{"formula": "MgZnGaS3Cl", "sg": "P21/m", "case": "(001) surface", "xc": "r2SCAN", "E_surf [J/m²]": 0.04}
{"formula": "K₂PbSnI₂Cl₄(11-1)", "sg": "P2₁/c", "xc": "r2SCAN+rVV10", "remark": "perhaps lowered by a distortion", "E_surf [J/m²]": 0.24}